DFT results

isolated neutral S–Mo diatomic system, Φ = V/VC, with VC the bare-nucleus Coulomb repulsion, lowest electronic state found by scalar-relativistic r²SCAN (remark: not checked against measurements) -> screening function (0.5 Å apart) 0.0644, screening function (0.6 Å apart) 0.0444, screening function (0.7 Å apart) 0.0319, screening function (0.8 Å apart) 0.0231, screening function (0.9 Å apart) 0.0164, screening function (1 Å apart) 0.0114